[PBEsol] ordered PdSi0.5Ge0.5 [Pmc2_1, No. 26], 1 + 1 superlattice: volume = 15 Å³/atom
[LDA] Ge2SbBiSe5, ultrathin sheet, two layers, turned 180°, Se over a deeper Se (remark: doubtful): electron affinity = 5.0 eV
[WC] FePdNiPt [P4/mmm], 1 + 1 superlattice: calculated band gap = 0.0 eV
[HSE06] ordered K2AgAs0.5P0.5 [Amm2, No. 38], 1 + 1 superlattice: calculated band gap = 1.6 eV
[PBEsol] SnPbSi4Ge6 [Pmm2, No. 25], 2 + 2 superlattice: mean distance from Pb to its 4 nearest neighbours = 2.679 Å
[PBEsol] ordered Mg0.25Zn0.25Cd0.5Te [Pmm2, No. 25], 1 + 1 superlattice: hole mass (harmonic mean over directions) = 0.211 m_e, shear modulus (Hill average) = 15.27 GPa, Young's modulus (Hill average) = 40.86 GPa, Poisson's ratio (Hill average) = 0.338, longitudinal speed of sound in a polycrystal = 3.433 km/s, transverse speed of sound in a polycrystal = 1.699 km/s
[MS2] Ta2PSbS2 [Cm] (remark: doubtful: it includes the strain energy of another functional's geometry): formation energy = -0.6 eV/atom
[PBEsol] Ga2AlBN2As2 [Pc, No. 7], 2 + 2 superlattice: density of states within about 0.4 eV of the Fermi level = 0.073 states/eV per atom